the gas-phase reaction WCl5(NMe2) → WCl4(NMe2) + Cl by PBE0-D3(BJ) -> W-Cl distance to the leaving ligand in the reactant 2.319 Å, total Wiberg-Mayer bond order to the leaving ligand 0.84, relaxed force constant of the bond that breaks 208 N/m, Bader charge on the leaving ligand in the reactant -0.51 e, electronic dissociation energy to unrelaxed fragments 289 kJ/mol